Simulation summary

crystal	case	theory	remark	I$_{IR}$ per cell (E ⊥ surface) [km/mol]
(101) surface of α-cristobalite SiO$_2$ with 4.9 Q³ silanols/nm²	band of the O-H stretch of OH bonded to Hf (the highest in wavenumber of 3 such; one mode per cell) at the reacting site after the step O-Hf(NEtMe)(OH)2* + H2O → O-Hf(OH)3* + HNEtMe (earlier: Hf(NEtMe)4 binds at O-H and loses NEtMe as HNEtMe, then H2O replaces the grafted group's NEtMe with OH, releasing HNEtMe (twice)), 1.6 nm² surface cell	GGA-PBEsol	not checked against measurements; the product may have lower forms	120